First-principles data

According to HSE06, the nickel platinum titanium silicide Ni3PtTiSi3 (Cmm2) (remark: doubtful: it includes the strain energy of another functional's geometry) has an alloy formation enthalpy from the Cmm2 parent compounds Ni4TiSi3 and Pt4TiSi3 of 47.42 meV atom⁻¹.